Computed values

TiTa$_{8}$AlC$_{6}$ (space group P$\bar{6}$m2) by PW91 -> net magnetic moment 0.03 μB/atom